rVV10 predicts that Lu2CAt2 [P-3m1] has a D(E) averaged from about 0.2 eV below to about 0.2 eV above E$_F$ of 0.098 states/eV per atom, a modulus of rigidity (Hill average) of 21.23 GPa, a Hill-averaged Young's modulus of 54.36 GPa, an elastic stiffness coefficient c$_{11}$ of 113.6 GPa, an elastic stiffness coefficient c$_{12}$ of 34.32 GPa and an elastic stiffness coefficient c$_{13}$ of 12.31 GPa.

rev-vdW-DF2 gives the Pd$_2$SSe$_2$Te (100) surface [P2$_1$, monoclinic] (12.2 Å film) a D(E) averaged from about 0.2 eV below to about 0.2 eV above E$_F$ of 0.383 states/eV per atom.

DFT-HSE06 predicts that the (010) surface of ScTeSe [Cmcm] (7.2 Å film) has a D(E) averaged from about 0.2 eV below to about 0.2 eV above E$_F$ of 1.473 states/eV per atom.

rMS-RPBEl predicts that the (110) surface plane of Zr$_3$TaSi$_2$ (zirconium tantalum silicide) [Fmm2, orthorhombic] (4.5 Å film) has a D(E) averaged from about 0.2 eV below to about 0.2 eV above E$_F$ of 0.908 states/eV per atom.